Formula & Space group & Functional & Result \\
\hline
AgPt4Sr2Zn3 & P-4m2, #115 & DFT-r2SCAN & optical reflectivity R at 450 nm 52 %; optical reflectivity R at 550 nm 56 %; optical reflectivity R at 633 nm 57 %; optical reflectivity R at 650 nm 59 % \\
Si2V2Y & I4/mmm, #139 & DFT-r2SCAN & average volume of yttrium atoms by Bader partitioning 14.7 Å3; average volume of vanadium atoms by Bader partitioning 12.7 Å3; average volume of silicon atoms by Bader partitioning 21.6 Å3 \\
Hf2O6Ti & P4_2/mnm, #136 & DFT-r2SCAN & rigidity modulus 112 GPa; elastic modulus (E) 289 GPa; Poisson's ratio (μ) 0.29; ρ 7.82 g/cm3; hydrostatic bulk modulus 226 GPa; AU 1.5 \\
Cs2B12Br12 & R-3 & r²SCAN+rVV10 & elastic stiffness constant C15 1.0 GPa \\
AuCoPdPt & P4mm, #99 & DFT-r2SCAN & largest sphere-integrated spin magnetic moment 2.32 Bohr magnetons \\
disilicon dinitride oxide & Cmc2_1, #36 & DFT-r2SCAN & average Bader charge of Si 3.25 e; average Bader charge of O -1.70 e; average Bader charge of N -2.41 e \\
Ag2AlGeTe4 & Pmn2_1, #31 & r²SCAN+rVV10 & average volume of silver atoms by Bader partitioning 25.1 Å3; average volume of aluminum atoms by Bader partitioning 8.7 Å3; average volume of germanium atoms by Bader partitioning 23.4 Å3; average volume of tellurium atoms by Bader partitioning 41.5 Å3 \\
Fe4IrV & C2/m, #12 & DFT-r2SCAN & magnitude of the spin contribution to the vanadium magnetic moment in the presence of SOC 1.70 Bohr magnetons; magnitude of the spin contribution to the iron magnetic moment in the presence of SOC 2.84 Bohr magnetons; magnitude of the spin contribution to the iridium magnetic moment in the presence of SOC 0.67 Bohr magnetons; net spin magnetic moment including spin–orbit interaction 9.57 μB per formula unit \\
SrLa2Ni & R3m & DFT-r2SCAN & lightness (L*) 76; a* value 6; b* 4; metric chroma C*ab 7 \\
3R-tantalum disulphide & - & r²SCAN+rVV10 & conduction-band effective mass 1.90 m0 \\
Cl6CsInSc & P312, #149 & r²SCAN+rVV10 & average volume per atom 33.9 Å³ per atom \\
Br4Gd3LaO4 & Amm2, #38 & DFT-HSE06 & computed energy band gap 5.55 eV \\